DFT results

[r²SCAN] FrNbF6 (R-3), (11-20) surface plane, t_film = 4.1 Å (remark: doubtful: this method may have relaxed the cell to another structure than the given one): surface energy = 0.1 J/m2
[BEEF-vdW] LaYIrGa (Amm2), (0 1 0) surface plane, t_film = 6.2 Å (remark: doubtful: it includes the strain energy of another functional's geometry): surface energy = 1.0 J/m2